Calculated properties

Formula  Space group  Theory  Calculated energy band gap [eV]
CdPO3  P-31m  HSE06  2.53
Na2ScIO6  R-3  G0W0 with spin-orbit coupling  5.19
HfSeCl2  Immm  HSE06  0.74
BaY2Si2O7F2  P-1  HSE06  7.00